Calculated properties

palladium disulfide [Pa-3], using the PdSe2 cell parameters by PBEsol → mean nearest-neighbour distance 2.252 Å, average nearest-neighbor distance at the 4-coordinate S site 2.482 Å
ordered GeS0.2Te0.8 [Cm], +2.4% biaxial (001) strain at constant perpendicular cell length by r2SCAN → mean nearest-neighbour distance 2.704 Å, shortest bond length from Te to its first coordination sphere 2.795 Å, longest center-to-vertex distance in the Te coordination polyhedron 3.457 Å
magnesium sulphide [P3m1], +2% biaxial (0001) strain at constant perpendicular cell length by PBE → mean nearest-neighbour distance 2.491 Å, shortest bond length from S to its first coordination sphere 2.484 Å, longest center-to-vertex distance in the S coordination polyhedron 2.505 Å
BaAg2PAs [I4mm], using the BaCu2PAs cell parameters by PBEsol → mean nearest-neighbour distance 2.677 Å, average nearest-neighbor distance at the 4-coordinate Ag site 2.583 Å
Cu3PS2Se2 [C2], +2.25% [100]/[010] shear strain by PBEsol → mean nearest-neighbour distance 2.205 Å, shortest bond length from Se to its first coordination sphere 2.274 Å, longest center-to-vertex distance in the Se coordination polyhedron 2.423 Å
ZrWTi2N4 [P-3m1], +4.5% [1-100]/[11-20] shear strain by PBEsol → mean nearest-neighbour distance 2.146 Å, shortest bond length from W to its first coordination sphere 2.188 Å, longest center-to-vertex distance in the W coordination polyhedron 2.197 Å
Nb3W4Mo [Cmm2], +2% biaxial (001) strain at constant perpendicular cell length by PBE → mean nearest-neighbour distance 2.778 Å, shortest bond length from W to its first coordination sphere 2.738 Å, longest center-to-vertex distance in the W coordination polyhedron 3.276 Å
Co2NiAl6 [P-3m1], using the Co2NiSi6 cell parameters by LDA → mean nearest-neighbour distance 2.292 Å, average distance from the Al site to the atoms in its nearest-neighbour shell 2.411 Å
NbWC [P3m1], uniaxial strain ∥ [11-20]: +1%, transverse dimensions constant by PBEsol → mean nearest-neighbour distance 2.132 Å, shortest bond length from Nb to its first coordination sphere 2.166 Å, longest center-to-vertex distance in the Nb coordination polyhedron 2.176 Å
Hf2ZrNbO8 [Pmm2], +2% biaxial (001) strain at constant perpendicular cell length by PBEsol → mean nearest-neighbour distance 2.074 Å, shortest bond length from O to its first coordination sphere 2.056 Å, longest center-to-vertex distance in the O coordination polyhedron 2.620 Å
WCrO4 [Immm], +3% [001]/[010] shear strain by PBE → mean nearest-neighbour distance 1.957 Å, shortest bond length from O to its first coordination sphere 1.930 Å, longest center-to-vertex distance in the O coordination polyhedron 2.024 Å
PbPS3, 2D sheet, strained +1% along both in-plane axes by PBE → mean nearest-neighbour distance 2.250 Å, out-of-plane distance between the outermost atoms 3.419 Å, shortest bond length from S to its first coordination sphere 2.053 Å, longest center-to-vertex distance in the S coordination polyhedron 2.053 Å